Simulation summary

[optB88-vdW] diamond-cubic germanium, neutral H at an interstitial site, simulation box of 32 atoms: density of states within about 0.4 eV of the Fermi level = 0.130 states/eV per atom
[GGA-PBEsol] InAlAsP in P3m1, trigonal, (11-20) surface, slab thickness = 4.1 Å: ionization potential = 5.55 eV
[GGA-PBE] Hf4Al3 in Cmmm, orthorhombic, Ga on the Al site, substitution level 1/12: density of states within about 0.4 eV of the Fermi level = 0.462 states/eV per atom
[PET-MAD-S 1.6 (machine-learned potential)] Zn5S3Se2 in R3m, (11-20) surface, 7.7 Å film: surface energy = 0.45 J/m²
[HSEsol] RbCuTe in P4/nmm, tetragonal, (1 0 0) surface, slab thickness = 11.8 Å: calculated smallest direct gap = 1.442 eV
[r²SCAN] rock-salt lithium chloride in Fm-3m, cubic, (1 1 0) surface, slab thickness = 3.6 Å: ionization potential = 7.38 eV
[PET-MAD-S 1.6 (machine-learned potential)] HfZrSi2 in P21/m, monoclinic: energy of formation = -0.92 eV per atom
[HSEsol] Pt2GeSi, slab cut parallel to the (001) plane, thickness t ≈ 11 Å (ordered-cell indices), C substitution at the outermost Si sites: work function = 4.76 eV